Computed values

| formula | space group | theory | remark | excess enthalpy over a mechanical mixture of Immm RbO and Immm LiO [meV per atom] |
|---|---|---|---|---|
| RbLi2O3 | Imm2 | vdW-DF2 | doubtful: the cell and its end members may not have kept one structure | 93.46 |
| RbLi5O6 | Imm2 | HSE | doubtful: the cell and its end members may not have kept one structure | 96.31 |